Computed values

[r2SCAN meta-GGA] amorphous Ga-Zn oxide (Ga:Zn = 1:1), Zn atom (bonded to 4 O; 2.70 Å from the defect) at interstitial H (charge +1; as a hydroxyl; nearest metals Zn at 2.2 Å, Zn at 2.5 Å, Ga at 2.7 Å, Zn at 2.7 Å and Ga at 2.8 Å) (remark: not checked against measurements; a learned potential made the glass; includes a lasting rearrangement of the glass; without the cell's charged background, about 0.2 eV higher per unit of positive charge; with the core hole its sign may differ): initial-state Zn 1s binding-energy shift (relative to its element's mean in the defect-free film) = 0.06 eV, initial-state Zn 1s binding-energy shift (relative to the same atom without the defect) = 0.21 eV
[r2SCAN meta-GGA] amorphous indium gallium zinc oxide with an atomic ratio of In:Ga:Zn = 1:3:6, Zn atom (bonded to 4 O; to 5 O without the defect; 2.49 Å from the defect) at an O vacancy holding two H (charge +2; as one H on metal and a hydroxyl; the missing O was bonded to 3 In and 1 Zn; nearest metals In at 2.2 Å, In at 2.4 Å, Zn at 2.5 Å, In at 3.1 Å and In at 3.2 Å) (remark: not checked against measurements; a learned potential made the glass; without the cell's charged background, about 0.2 eV higher per unit of positive charge; with the core hole its sign may differ): initial-state Zn 1s binding-energy shift (relative to its element's mean in the defect-free film) = 0.45 eV, initial-state Zn 1s binding-energy shift (relative to the same atom without the defect) = 0.24 eV
[r2SCAN meta-GGA] amorphous In-Zn-O with In:Zn = 1:5, Zn atom (bonded to 5 O; 3.59 Å from the defect) at an O vacancy holding one H (charge -1; as H on metal; the missing O was bonded to 1 In and 3 Zn; nearest metals Zn at 1.8 Å, Zn at 2.0 Å, Zn at 2.2 Å, In at 2.7 Å and Zn at 3.0 Å) (remark: not checked against measurements; a learned potential made the glass; it may ionize in a larger cell; metals trap two of the electrons, and in HSE06 such forms are almost never as stable as charge +1; includes a lasting rearrangement of the glass; without the cell's charged background, about 0.2 eV higher per unit of positive charge; with the core hole its sign may differ): initial-state Zn 1s binding-energy shift (relative to its element's mean in the defect-free film) = -0.44 eV, initial-state Zn 1s binding-energy shift (relative to the same atom without the defect) = -0.07 eV
[r2SCAN meta-GGA] amorphous Ga-Zn-O with Ga:Zn = 5:1, Zn atom (bonded to 5 O; to 4 O without the defect; 2.51 Å from the defect) at interstitial H (charge -1; as a hydroxyl; nearest metals Ga at 2.4 Å, Zn at 2.5 Å, Zn at 2.5 Å, Ga at 2.6 Å and Ga at 2.7 Å) (remark: not checked against measurements; a learned potential made the glass; metals trap two of the electrons; includes a lasting rearrangement of the glass; without the cell's charged background, about 0.2 eV higher per unit of positive charge; with the core hole its sign may differ): initial-state Zn 1s binding-energy shift (relative to its element's mean in the defect-free film) = 0.40 eV, initial-state Zn 1s binding-energy shift (relative to the same atom without the defect) = 0.33 eV
[r2SCAN meta-GGA] amorphous indium gallium zinc oxide with an atomic ratio of In:Ga:Zn = 1:3:2, Zn atom (bonded to 5 O; 3.65 Å from the defect) at an O vacancy (charge +2; the missing O was bonded to 1 In and 2 Ga; nearest metals Ga at 2.4 Å, In at 2.5 Å, Ga at 2.5 Å, Zn at 2.9 Å and Zn at 3.3 Å) (remark: not checked against measurements; a learned potential made the glass; without the cell's charged background, about 0.2 eV higher per unit of positive charge; with the core hole its sign may differ): initial-state Zn 1s binding-energy shift (relative to its element's mean in the defect-free film) = -0.15 eV, initial-state Zn 1s binding-energy shift (relative to the same atom without the defect) = -0.30 eV
[r2SCAN meta-GGA] amorphous Ga-Zn-O with Ga:Zn = 1:5, Zn atom (bonded to 5 O; 3.64 Å from the defect) at an O vacancy holding one H (charge +1; as H on metal; the missing O was bonded to 4 Zn; nearest metals Zn at 1.9 Å, Zn at 2.0 Å, Zn at 2.0 Å, Zn at 2.4 Å and Zn at 3.1 Å) (remark: not checked against measurements; a learned potential made the glass; without the cell's charged background, about 0.2 eV higher per unit of positive charge; with the core hole its sign may differ): initial-state Zn 1s binding-energy shift (relative to its element's mean in the defect-free film) = 0.02 eV, initial-state Zn 1s binding-energy shift (relative to the same atom without the defect) = -0.09 eV
[r2SCAN meta-GGA] InGaZnO4 in the amorphous phase, Zn atom (bonded to 4 O; 3.90 Å from the defect) at interstitial H (charge +1; as a hydroxyl; nearest metals Zn at 2.6 Å, In at 2.6 Å, Ga at 2.6 Å, In at 2.7 Å and Zn at 2.8 Å) (remark: not checked against measurements; a learned potential made the glass; includes a lasting rearrangement of the glass; without the cell's charged background, about 0.2 eV higher per unit of positive charge; with the core hole its sign may differ): initial-state Zn 1s binding-energy shift (relative to its element's mean in the defect-free film) = 0.04 eV, initial-state Zn 1s binding-energy shift (relative to the same atom without the defect) = -0.03 eV
[r2SCAN meta-GGA] amorphous In-Zn oxide (In:Zn = 1:3), Zn atom (bonded to 3 O; 3.89 Å from the defect) at interstitial H (charge +1; as a hydroxyl; nearest metals Zn at 2.3 Å, Zn at 2.5 Å, In at 2.6 Å, In at 2.9 Å and Zn at 2.9 Å) (remark: not checked against measurements; a learned potential made the glass; includes a lasting rearrangement of the glass; without the cell's charged background, about 0.2 eV higher per unit of positive charge; with the core hole its sign may differ): initial-state Zn 1s binding-energy shift (relative to its element's mean in the defect-free film) = 0.92 eV, initial-state Zn 1s binding-energy shift (relative to the same atom without the defect) = 0.10 eV
[r2SCAN meta-GGA] amorphous In-Zn-O with In:Zn = 5:1, Zn atom (neighbours O at 1.96, 2.03, 2.12 and 2.34 Å; H at 1.72 Å; nearest metal Zn at 2.85 Å; 1.72 Å from the defect) at an O vacancy holding two H (charge 0; as two H on metals; the missing O was bonded to 2 In and 1 Zn; nearest metals Zn at 1.9 Å, In at 2.2 Å, In at 2.4 Å, Zn at 3.2 Å and In at 3.4 Å) (remark: not checked against measurements; a learned potential made the glass; the structure isn't a minimum in HSE06; with the core hole its sign may differ): initial-state Zn 1s binding-energy shift (relative to its element's mean in the defect-free film) = 0.77 eV, initial-state Zn 1s binding-energy shift (relative to the same atom without the defect) = 0.93 eV
[r2SCAN meta-GGA] amorphous Ga-Zn oxide (Ga:Zn = 2:1), Zn atom (bonded to 4 O; 3.48 Å from the defect) at an O vacancy holding one H (charge +1; as H on metal; the missing O was bonded to 2 Ga and 1 Zn; nearest metals Ga at 1.6 Å, Zn at 1.9 Å, Ga at 2.1 Å, Zn at 3.4 Å and Zn at 3.7 Å) (remark: not checked against measurements; a learned potential made the glass; without the cell's charged background, about 0.2 eV higher per unit of positive charge; with the core hole its sign may differ): initial-state Zn 1s binding-energy shift (relative to its element's mean in the defect-free film) = 0.29 eV, initial-state Zn 1s binding-energy shift (relative to the same atom without the defect) = -0.27 eV
[r2SCAN meta-GGA] amorphous indium gallium zinc oxide with an atomic ratio of In:Ga:Zn = 2:3:1, Zn atom (bonded to 4 O; 3.71 Å from the defect) at an O vacancy (charge 0; the missing O was bonded to 1 In and 2 Ga; nearest metals Ga at 1.6 Å, In at 1.7 Å, Ga at 2.8 Å, Ga at 3.2 Å and Ga at 3.6 Å) (remark: not checked against measurements; a learned potential made the glass; includes a lasting rearrangement of the glass; with the core hole its sign may differ): initial-state Zn 1s binding-energy shift (relative to its element's mean in the defect-free film) = -0.30 eV, initial-state Zn 1s binding-energy shift (relative to the same atom without the defect) = -0.23 eV
[r2SCAN meta-GGA] amorphous In-Zn-O with In:Zn = 1:2, Zn atom (bonded to 5 O; 3.82 Å from the defect) at an O vacancy (charge 0; the missing O was bonded to 2 In and 2 Zn; nearest metals In at 1.5 Å, Zn at 1.9 Å, Zn at 2.4 Å, In at 2.5 Å and Zn at 2.9 Å) (remark: not checked against measurements; a learned potential made the glass; includes a lasting rearrangement of the glass; with the core hole its sign may differ): initial-state Zn 1s binding-energy shift (relative to its element's mean in the defect-free film) = -0.39 eV, initial-state Zn 1s binding-energy shift (relative to the same atom without the defect) = -0.14 eV
[r2SCAN meta-GGA] amorphous indium gallium zinc oxide with an atomic ratio of In:Ga:Zn = 2:1:3, Zn atom (bonded to 4 O; 3.23 Å from the defect) at interstitial H (charge -1; as a hydroxyl; nearest metals Ga at 2.3 Å, In at 2.7 Å, Zn at 2.7 Å, In at 2.9 Å and In at 3.0 Å) (remark: not checked against measurements; a learned potential made the glass; the structure isn't a minimum in HSE06; it may ionize in a larger cell; metals trap two of the electrons, and in HSE06 such forms are almost never as stable as charge +1; without the cell's charged background, about 0.2 eV higher per unit of positive charge; with the core hole its sign may differ): initial-state Zn 1s binding-energy shift (relative to its element's mean in the defect-free film) = 0.13 eV, initial-state Zn 1s binding-energy shift (relative to the same atom without the defect) = -0.41 eV
[r2SCAN meta-GGA] amorphous indium gallium zinc oxide with an atomic ratio of In:Ga:Zn = 1:1:4, Zn atom (bonded to 4 O; 3.94 Å from the defect) at an O vacancy (charge +2; the missing O was bonded to 1 Ga and 2 Zn; nearest metals Zn at 2.1 Å, Zn at 2.3 Å, Ga at 2.9 Å, Zn at 3.1 Å and Zn at 3.2 Å) (remark: not checked against measurements; a learned potential made the glass; without the cell's charged background, about 0.2 eV higher per unit of positive charge; with the core hole its sign may differ): initial-state Zn 1s binding-energy shift (relative to its element's mean in the defect-free film) = 0.11 eV, initial-state Zn 1s binding-energy shift (relative to the same atom without the defect) = 0.10 eV
[r2SCAN meta-GGA] amorphous Ga-Zn-O with Ga:Zn = 1:2, Zn atom (bonded to 4 O; 3.61 Å from the defect) at interstitial H (charge -1; as a hydroxyl; nearest metals Ga at 2.3 Å, Ga at 2.5 Å, Ga at 2.5 Å, Zn at 3.0 Å and Zn at 3.5 Å) (remark: not checked against measurements; a learned potential made the glass; metals trap two of the electrons, and in HSE06 such forms are almost never as stable as charge +1; without the cell's charged background, about 0.2 eV higher per unit of positive charge; with the core hole its sign may differ): initial-state Zn 1s binding-energy shift (relative to its element's mean in the defect-free film) = -0.19 eV, initial-state Zn 1s binding-energy shift (relative to the same atom without the defect) = 0.10 eV
[r2SCAN meta-GGA] amorphous indium gallium zinc oxide with an atomic ratio of In:Ga:Zn = 3:1:1, Zn atom (bonded to 3 O; to 4 O without the defect; 3.47 Å from the defect) at an O vacancy (charge 0; the missing O was bonded to 2 In and 1 Ga; nearest metals In at 1.4 Å, Ga at 1.8 Å, In at 2.9 Å, In at 3.3 Å and Zn at 3.5 Å) (remark: not checked against measurements; a learned potential made the glass; includes a lasting rearrangement of the glass; with the core hole its sign may differ): initial-state Zn 1s binding-energy shift (relative to its element's mean in the defect-free film) = 0.75 eV, initial-state Zn 1s binding-energy shift (relative to the same atom without the defect) = 0.43 eV
[r2SCAN meta-GGA] amorphous In-Zn oxide (In:Zn = 1:1), Zn atom (bonded to 3 O; to 4 O without the defect; 1.85 Å from the defect) at an O vacancy with one H 2.3 Å away (charge -1; as H on metal; the missing O was bonded to 1 In and 3 Zn; the metals nearest to the vacant site are In at 1.5 Å, Zn at 1.7 Å, Zn at 1.9 Å, Zn at 2.4 Å and Zn at 3.4 Å) (remark: not checked against measurements; a learned potential made the glass; it may ionize in a larger cell; metals trap two of the electrons, and in HSE06 such forms are almost never as stable as charge +1; without the cell's charged background, about 0.2 eV higher per unit of positive charge; with the core hole its sign may differ): initial-state Zn 1s binding-energy shift (relative to its element's mean in the defect-free film) = 0.73 eV, initial-state Zn 1s binding-energy shift (relative to the same atom without the defect) = 0.76 eV
[r2SCAN meta-GGA] amorphous indium gallium zinc oxide with an atomic ratio of In:Ga:Zn = 2:1:2, Zn atom (neighbours O at 1.92, 1.96, 2.04 and 2.04 Å; nearest metal Ga at 2.89 Å; 2.39 Å from the defect) at an O vacancy (charge +2; the missing O was bonded to 2 In, 1 Ga and 1 Zn; nearest metals Ga at 2.1 Å, Zn at 2.4 Å, In at 2.4 Å, In at 2.7 Å and Ga at 3.0 Å) (remark: not checked against measurements; a learned potential made the glass; includes a lasting rearrangement of the glass; without the cell's charged background, about 0.2 eV higher per unit of positive charge; with the core hole its sign may differ): initial-state Zn 1s binding-energy shift (relative to its element's mean in the defect-free film) = 0.38 eV, initial-state Zn 1s binding-energy shift (relative to the same atom without the defect) = 0.69 eV